Simulation summary

Calculations on MoOCl4 adsorbed on a full inhibitor layer of trimethoxy(propyl)silane (bound by Si(nPr)(OMe)3 → SiC5H13O2* + CH2O* + ½ H2; 2.0 per nm²) on bare Mo(110) (1.54 nm² cell, gas at 10 Pa) with transition-state theory on optB88-vdW//r²SCAN+rVV10 (remark: not checked against measurements; with estimated vibrations) yield a log10 of the equilibrium fractional coverage by the intact molecule, ignoring reactions (400 °C) of 0.0.